First-principles data

When the (010) surface of TaNbWC3 [Imm2] (6.7 Å film) is calculated with DFT-PBE, the surface energy is 1.42 J/m2.
We ran DFT (LDA) on tetragonal Mg₃ZnO₄(100) [I4/mmm, No. 139] (8.5 Å film) (remark: doubtful: it includes the strain energy of another functional's geometry) and found that its surface energy is 1.35 J/m2.
We ran DFT-PBEsol on the (100) surface of TiRuO4 [P-421m] (7.0 Å film) and found that its surface energy is 1.38 J/m2.
We ran WC on the (111) surface of Co [Fm-3m] (10.0 Å film) (remark: doubtful: it includes the strain energy of another functional's geometry) and found that its surface energy is 3.13 J/m2. When Co (Fm-3m) is measured, the mean surface energy is 2.282 J/m² (high temperature, near melting point).
When the (11-20) surface of CaGeSi [R3m] (3.9 Å film) is calculated with PBE+D3(BJ) (remark: doubtful: it includes the strain energy of another functional's geometry), the surface energy is 0.99 J/m2.
We ran DFT-PBEsol on orthorhombic Au₂AgSn(010) [Cmcm, No. 63] (10.2 Å film) and found that its surface energy is 0.57 J/m2.
When hexagonal CoCu(112̄0) [P6̄m2, No. 187] (6.1 Å film) is calculated with DFT-PBE (remark: doubtful: it includes the strain energy of another functional's geometry), the surface energy is 2.36 J/m2.
When tetragonal LaRu₂P₂(101) [I4/mmm, No. 139] (11.3 Å film) is calculated with DFT (LDA) (remark: doubtful: it includes the strain energy of another functional's geometry), the surface energy is 1.87 J/m2.
We ran DFT (r2SCAN) on hexagonal Mn₃Sn(0001) [P6₃/mmc, No. 194] (8.6 Å film) (remark: doubtful: it includes the strain energy of another functional's geometry) and found that its surface energy is 0.96 J/m2.
We ran DFT-PBE on orthorhombic Ga₄AlP₅(100) [Imm2, No. 44] (7.8 Å film) and found that its surface energy is 0.77 J/m2.
When D019 Mg₃Sn(0001) (10.4 Å film) is calculated with DFT-PBE (remark: doubtful: it includes the strain energy of another functional's geometry), the surface energy is 0.51 J/m2.
When the (100) surface of CaCO [I4mm] (7.2 Å film) is calculated with MACE-MPA-0 (machine-learned potential), the surface energy is 0.88 J/m2.
We ran DFT (LDA) on half-Heusler MgCuSn(110) (11.0 Å film) (remark: doubtful: it includes the strain energy of another functional's geometry) and found that its surface energy is 1.02 J/m2.
We ran WC on rhombohedral Zn₅Se₂Te₃(112̄0) [R3m, No. 160] (6.4 Å film) (remark: doubtful: it includes the strain energy of another functional's geometry) and found that its surface energy is 0.41 J/m2.
We ran DFT-PBEsol on MgO(110) (8.9 Å film) and found that its surface energy is 2.35 J/m2. Experiment gives MgO (Fm-3m) a mean surface energy of 1 J/m² (298 K, in vacuum or inert gas).
When rutile CoF₂(001) (8.0 Å film) is calculated with DFT-PBEsol, the surface energy is 0.78 J/m2.